With r2SCAN+rVV10 with HSE06 band edges, we obtain for Ni(001) on top of Ga2O3(100) (β-gallia structure) an n-type SBH of 0.53 eV. When Ni on Ga2O3 (β) is measured, the Schottky barrier for electrons is 1.07 eV (film, (-201) face, 298 K, Ni/Au contact on epitaxial layer, ideality factor 1.3, current-voltage). Calculations on VNi2 in contact with Ge(110) with r²SCAN yield a specific interface energy γi of 0.74 J m-2. Calculations on the K(110) [Im-3m]/LaLuO3(001) [Pnma] interface with r2SCAN+rVV10 yield a shortest nearest-neighbour distance across the interface of 2.59 Å and an interface dipole (ID) of 0.15 eV. Calculations on Li(110) on top of Ta2B(101) (CuAl2 structure) with r2SCAN+rVV10 yield an ideal work of separation of 2.32 J m-2, an adhesion energy Wad (capped at twice the metal's surface energy) of 1.10 J m-2, a wetting angle θ of 0 degrees and an interfacial separation of 1.72 Å.